rev-vdW-DF2 run on transfer of one hydrogen atom from SiHCl3* to the surface, leaving SiCl3*, on Cl-modified NiSi(111) (Ni/Si-terminated, 6.9 preadsorbed Cl/nm²), surface cell area 1.16 nm² (remark: this method missed its lab check on clean surfaces' barriers; the barrier may be too high, as the path starts above the reactants' lowest state; the layer rearranges into a higher form than its reference, and a lower one may exist; it binds differently on the clean surface) finished: transition-state destabilization relative to the clean surface, both energies referenced to the gas (positive = less stable) = 0.83 eV
rev-vdW-DF2 run on WOF* on Si-terminated tetragonal WSi2(112) with O* preadsorbed at 9.6 nm⁻², surface cell area 1.24 nm² (remark: the surface itself rearranges; the layer rearranges into a higher form than its reference, and a lower one may exist; the layer has a lower arrangement that the search missed; the search may have missed a lower arrangement of the layer; may include a further rebuilding of the surface) finished: net adsorbate charge (Bader partitioning of the electron density) = -0.52 e, adsorbate-induced work function change = 0.26 eV, upper end of the adsorbate's harmonic vibrational spectrum = 705 cm⁻¹
r2SCAN on HSE06 geometries run on Si2N2O [Cmc21], Cr on Si's site, charge -2, spin 2, about C1 symmetry, nucleus: N with 2 Si at 1.65 Å and 1 Cr at 2.02 Å, 2.02 Å from the atom with the most spin (remark: in a test radical the isotropic part was over 25% off the all-electron value) finished: isotropic part of the nitrogen-14 hyperfine tensor = -2.52 MHz, dipolar hyperfine coupling T of ¹⁴N (A∥ = A_iso + 2T) = 0.24 MHz
harmonic transition-state theory on optB88-vdW//rev-vdW-DF2 run on Ni(PF3)4* ⟶ Ni(PF3)3* + PF3* on Al/Ni-terminated NiAl(110) with a C2H5 areal density of 4.9 per nm², surface cell area 1.64 nm² (remark: the same calculation in rev-vdW-DF2 missed its lab check on clean surfaces' barriers; no saddle was found on the path; may be too fast, as any rise to the separated fragments isn't counted) finished: base-10 logarithm of the forward reaction rate constant in s⁻¹ at 200 °C = 0.8, base-10 logarithm of the forward reaction rate constant in s⁻¹ at 300 °C = 3.4, base-10 logarithm of the forward reaction rate constant in s⁻¹ at 400 °C = 5.2, log10 of the reactive sticking probability at 300 °C, assuming no blocking by the layer = -7.9
rev-vdW-DF2//r2SCAN+rVV10 run on Si0.5Ge0.5(100)-(2×1), with one Cl on each dimer atom, etch step (*Ge)GeCl3 → *GeCl + GeCl2(g) (GeCl2 leaving; once the site has reacted with 2 HCl), at the Ge that starts bonded to Cl at 2.15, Cl at 2.15, Cl at 2.16 and Ge at 2.49 Å, whose 2.15 Å bond breaks, whose 2.49 Å bond breaks, 1.22 nm² cell (remark: not checked against measurements; includes the strain of a crowded layer; may include the relief of strain in an etched pit; one random arrangement of the alloy) finished: reaction energy to the adsorbed products, before desorption = -0.07 eV
rev-vdW-DF2 run on HfSSe (Se-Hf-S from the bottom) on HfSe2 bilayer in AbC BcA stacking, site order bottom to top, uppercase = anion, coherently strained layers (remark: not checked against measurements; sensitive to the choice of valence shells) finished: ΔE relative to AbC AbC stacking = 31.24 meV per unit cell, spacing of the atomic planes bounding the van der Waals gap = 3.193 Å
PBEsol on rescaled r2SCAN geometries run on intermetallic OsAl [Pm-3m], freestanding 1.95 nm (100) film, 13 atomic layers thick, Al-terminated top and bottom, current in the [010] direction at 300 K (remark: not checked against measurements) finished: ballistic conductance per unit width at E − EF = -0.2 eV = 28.4 G₀/nm, ballistic conductance per unit width at E − EF = -0.1 eV = 27.6 G₀/nm, ballistic conductance per unit width at E − EF = +0.1 eV = 24.0 G₀/nm, ballistic conductance per unit width at E − EF = +0.2 eV = 21.2 G₀/nm
optB88-vdW on rev-vdW-DF2 geometries run on bare (111)-oriented platinum surface, ordered monolayer of the amine C4H11N (R-NH2 → RNH2*, R = butyl) (remark: this kind of calculation missed its lab check) finished: coverage Γ of lowest E per molecule (tested at 3.75, 4.28 and 5) = 3.75 molecules/nm²
harmonic transition-state theory on optB88-vdW//rev-vdW-DF2 run on elementary step Rh(cyclo[C(CH2)CHCHCHCH])(CHD)* → Rh(CHD)* + cyclo[C(CH2)CHCHCHCH]* over Rh(100), chd: 1,3-cyclohexadiene (remark: the same calculation in rev-vdW-DF2 missed its lab check on barriers; an adsorbate's ring lies on the surface, and has nearly left its metal) finished: base-10 logarithm of the forward reaction rate constant in s⁻¹ at 200 °C = 10.3, base-10 logarithm of the forward reaction rate constant in s⁻¹ at 300 °C = 10.7, base-10 logarithm of the forward reaction rate constant in s⁻¹ at 400 °C = 10.9
harmonic transition-state theory on RPBE//rev-vdW-DF2 run on AlH(CH3)2* → AlH(CH3)* + CH3* on Al/Ir-terminated IrAl(110) with 15.6 Ir/nm² preadsorbed, surface cell area 1.02 nm² (remark: a bond is so stretched that an adsorbate may be little more than its pieces; an adsorbed state may be short-lived; further bonds break past the saddle) finished: log10 of the site-normalized backward rate constant in s⁻¹ at unit coverages, 300 °C = 0.8
HSE06 on r2SCAN geometries run on amorphous InGaO_x (In/Ga = 1/2), Ga atom (bonded to 4 O; 2.94 Å from the defect) at interstitial H (charge -1; as H on metal; nearest metals In at 1.8 Å, In at 2.0 Å, Ga at 2.7 Å, Ga at 2.9 Å and Ga at 3.0 Å) (remark: such values missed their lab check; a learned potential made the glass; usually not the lowest form at this charge) finished: ⁷¹Ga quadrupole coupling C_Q (eQV_zz/h) = 16.3 MHz
r2SCAN+rVV10 on rev-vdW-DF2 geometries run on bare (111)-oriented iridium surface, ordered monolayer of the phosphonic acid C6H7O3P (R-PO(OH)2 → RPO3H* + ½ H2, R = phenyl), coverage 5.24 molecules nm⁻², 2 per surface cell (remark: not checked against measurements; a thicker slab probably binds a little more strongly) finished: reaction energy per molecule relative to the uncoated surface and gas-phase molecules (negative = favorable) = -1.90 eV
RPBE on r2SCAN geometries run on intermetallic RuTi [Pm-3m], palladium dopant on a titanium site (Pd_Ti), Δμi ≤ 0 and vacancy E_f ≥ 0 as the only bounds on the rich limits, no limits from other compounds (remark: not checked against measurements; may not be converged with the cell's size) finished: heat of solution of bulk palladium at the Ru-rich limit = 0.58 eV, heat of solution of bulk palladium at the Ti-rich limit = 2.06 eV
DD-RSH-CAM run on cubic Sc2O3 [Ia-3], interstitial nickel (Ni_i) (remark: a lower state may be missing; a further charge may be stable; this method missed its lab check) finished: lowest stable charge state = 0.00 e
DFT (r2SCAN) run on polar orthorhombic (Pca21) HfO2 with Nd on 6.25% of the cation sites and compensating vacancies on 1.56% of the O sites, (001) film at 0% biaxial strain, one quasi-random Hf30Nd2O63 cell (remark: not checked against measurements) finished: a-axis lattice constant = 5.275 Å, b = 5.054 Å, c-axis lattice constant = 5.099 Å
ωB97X-D3(BJ) run on protonolysis reaction WCl4F2(g) + HF(g) → WCl3F3(g) + HCl(g) finished: internuclear separation of the reacting W–Cl bond in the first reactant = 2.27 Å, Mayer bond order of the first reactant's reacting tungsten–chlorine bond = 1.15, first reactant's Hirshfeld charge on tungsten = 0.70 e, internuclear distance of the reacting H–F bond in the second reactant = 0.93 Å, second-reactant Mayer bond order for the H–F bond that undergoes reaction = 0.97